formula, space group, method, remark, alloy formation enthalpy from the Pm-3n parent compounds Ta3Fe and Ti3Fe [meV atom⁻¹]
Ta5TiFe2 intermetallic, #115, AM05, doubtful: it includes the strain energy of another functional's geometry, -7.344
TaTi2Fe, Ama2, r²SCAN+rVV10, "doubtful: the cells may differ in a second way, such as a distortion that only some of them made, so their differences needn't come from the stated change", -16.22